compound & case & method & remark & quadrupole coupling C_Q of ⁷¹Ga [MHz] \\
\hline
amorphous Ga-Zn oxide (Ga:Zn = 2:1) & Ga atom (bonded to 4 O; 3.07 Å from the defect) at an O vacancy (charge 0; the missing O was bonded to 2 Ga and 1 Zn; nearest metals Ga at 1.4 Å, Ga at 1.5 Å, Zn at 2.1 Å, Zn at 3.1 Å and Ga at 3.1 Å) & HSE06 on r²SCAN geometries & such values missed their lab check; a learned potential made the glass & -11.7 \\